DFT results

Task: estimate the r2SCAN meta-GGA result for a Se-for-O substitution in beta-gallia (space group C2/m, monoclinic) (threefold-coordinated O site with two octahedral Ga neighbors, charge state +2, Se relaxed off-site).
Answer: interatomic distance between Se and the closest of the oxygen atoms neighboring it or its unrelaxed position 1.86 Å, longitudinal spring constant between selenium and its nearest oxygen atom among the neighbors of its relaxed and initial positions 14.1 eV/Å², interatomic distance between Se and the closest of the gallium atoms neighboring it or its unrelaxed position 2.36 Å, longitudinal spring constant between selenium and its nearest gallium atom among the neighbors of its relaxed and initial positions 8.7 eV/Å², distance r(Se–Ga) to the 2nd nearest of the Ga atoms adjacent to Se or to its site before relaxation 2.43 Å and Se–Ga bond-stretching force constant k (2nd closest Ga among the neighbours of Se and of its original site) 6.7 eV/Å²